According to the bands' velocities (r2SCAN, with PBEsol's spin-orbit correction), In1 Th2 [I4/mcm] has a r2SCAN plasma energy including any spin-orbit correction of 2.91 eV.
At the r2SCAN+rVV10 level, In1 Li1 Mg1 O3 [Imm2] shows a net magnetization of 0.00 μ_B/atom.
At the r2SCAN meta-GGA level, Ru3Si7 [Im-3m] shows a middle principal plasma frequency normalised by the highest of 1, an α$_{sol}$ (flat surface) of 49 %, a daylight transmittance at a film thickness of 200 nm of 0.00 %, a localised surface plasmon Q factor (−ε$_1$/ε$_2$) for 555 nm light of 0.00, a reflectance R at λ = 555 nm of 27 % and an absolute reflectance anisotropy between polarizations at 555 nm of 0 points.
At the r2SCAN+rVV10 level, Ba3Se2S [P-3m1] shows a shear modulus of 24 GPa and an E of 62 GPa.